formula	system	theory	remark	result
GaN (wurtzite), Sc content 50% of cation sites	(0001) film, equibiaxial strain 0%, one SQS realization, cell contents Ga₂₄Sc₂₄N₄₈	DFT-PBEsol	not checked against measurements	longitudinal sound speed along c at open circuit 6.39 km/s
amorphous SiO₂ with 4.1×10¹⁴ OH/cm²	reaction O-H* + WCl5 → O-WCl4* + HCl, A = 1.45 nm² per cell	rev-vdW-DF2//r2SCAN+rVV10	r2SCAN+rVV10 missed its lab check on barriers; a lower path may exist; one patch of a glass that a learned potential made; the saddle may be that of another motion; the slab has a lower form	activation barrier (from the adsorbed state) 0.63 eV; transition-state energy (relative to the separated reactants) -0.36 eV
an extra Mg atom in amorphous InGaZnO4	charge +2, Fermi level at mid-gap, mean over cells' lowest sites	DFT-r2SCAN	not checked against measurements; a learned potential made the glass	solution energy (against bulk Mg) -5.23 eV; solution energy (against a free Mg atom) -6.94 eV
isolated C⁰–Ti⁰ atom pair	spin-polarized (unrestricted), lowest state found	scalar-relativistic Hartree-Fock	unlike r2SCAN's	net number of unpaired spins (0.4 Å apart) 2; net number of unpaired spins (0.45 Å apart) 2; net number of unpaired spins (0.5 Å apart) 2; net number of unpaired spins (1 Å apart) 2; net number of unpaired spins (1.1 Å apart) 2; net number of unpaired spins (1.4 Å apart) 2
polar o-HfO₂ with 6.25% of the cations replaced by Al and 1.56% of the O sites left vacant as compensation	(001) film under 0% biaxial strain, one quasirandom Hf₃₀Al₂O₆₃ supercell, lowest of the unconstrained polarization-reversal paths found, 32 f.u. reversed	DFT (LDA)	not checked against measurements	switching barrier 39.8 meV per formula unit
a-InGaZnO (In:Ga:Zn = 2:1:2)	O atom (bonded to 3 In and 1 Zn at 1.93 to 2.41 Å), quenched sample no. 2, free of defects	LAK on r2SCAN geometries	such values missed their lab check; a learned potential made the glass	quadrupole coupling C_Q of ¹⁷O 3.41 MHz
B–O bond scission via acidic hydrolysis with H₃O⁺(aq) in the BF₂–OSi(OH)₃ cluster model of borosilicate glass	extra explicit waters: 3, etchant: 1 M, mechanism: associative	LC-ωPBE-D3(BJ)/SMD//B3LYP-D4	this method missed its lab check; in ωB97M-V/SMD it lies below a neighboring minimum, so is no barrier from that side; probably too high, as the hydronium must stay beside the bond	Gibbs energy of the second transition state relative to the separated reactants (H transfer, 25 °C) 5.3 kJ/mol
4-atom iridium cluster on the (111) surface of copper	adsorbed without reacting with the surface	RPBE	the same calculation in r2SCAN+rVV10 missed its lab check; a larger cell may hold a lower, longer shape	energy of the heaped or upright form less the flat-lying form 1.42 eV
the gas-phase dissociative ionization e⁻ + Os(OH)2 → Os(OH) + OH⁺ + 2 e⁻	-	CCSD(T)//ωB97X-D3(BJ)	not checked against measurements; a ground state's spin is unsure	thermochemical threshold energy at 0 K 17.22 eV
gas-phase ion-pair formation e⁻ + SiEt(OMe)2 → SiEt(OMe)⁺ + OCH3⁻ + e⁻	-	B2GP-PLYP-D3(BJ)//ωB97X-D3(BJ)	not checked against measurements	thermochemical threshold energy at 0 K 9.53 eV
aqueous cleavage of the Si-N bond of Si(OH)3-N(SiH3)2 (a cluster model of silicon nitride) by water (helped by NH4⁺)	extra explicit waters: 3, etchant: 1 M, mechanism: associative	LC-ωPBE-D3(BJ)/SMD//B3LYP-D4	this method missed its lab check; in ωB97M-V/SMD it lies below a neighboring minimum, so is no barrier from that side	Gibbs energy of the second transition state relative to the separated reactants (Si-N breaks and 2 H transfers, 25 °C) 82.0 kJ/mol
gaseous SnCl2(NH2)2⁻	doublet, anion of: diamidodichlorotin	ωB97X-D3(BJ)	-	zero-point energy 1.434 eV
the gas-phase dissociative electron attachment e⁻ + Ta(tBu)Cl4 → Ta(tBu)Cl3⁻ (rearranged) + Cl	-	PBE0-D3(BJ)//ωB97X-D3(BJ)	not checked against measurements	thermochemical threshold energy at 0 K 2.31 eV
isolated O⁰–Zr⁰ atom pair	lowest electronic state obtained, classical binary collision, repulsive part of the potential only, energy in the centre-of-mass frame	scalar-relativistic ωB97M-V	not checked against measurements	momentum-transfer cross section (at 100 eV) 2.54 Å²; momentum-transfer cross section (at 300 eV) 1.59 Å²; momentum-transfer cross section (at 1000 eV) 0.787 Å²; momentum-transfer cross section (at 3000 eV) 0.351 Å²
aqueous conversion of [Ti(C4H3O6)(OH)3(H2O)]²⁻ (distorted octahedral, singlet, ligand bound by 1 alcohol O and 1 carboxyl O, protonated at alcohol O) to [Ti(C4H3O6)(OH)3]²⁻ (octahedral, singlet, ligand bound by 1 alcohol O and 2 carboxyl O, protonated at alcohol O)	balanced by liquid water; ligand, in any protonation state: L-tartrate	r2SCAN-D4/SMD//B3LYP-D4 with no outer waters	not checked against measurements	standard Gibbs energy change at 25 °C -10.8 kJ/mol
N occupying the oxygen site in amorphous 1:4:1 In-Ga-Zn oxide	on a host O site, original nearest neighbours Ga (1.87 Å), Ga (2.10 Å) and In (2.18 Å)	HISS	a learned potential made the glass; not checked against measurements, and a related check on crystals missed; a single hole may be bound too weakly; one site in one model	effective correlation energy U 1.44 eV